Compound  Symmetry  Functional  Resistivity–mean free path product along the worst axis [×10⁻¹⁶ Ω m²]
Ga₂ZnRh₄Cr  P4/mmm  r2SCAN  25.6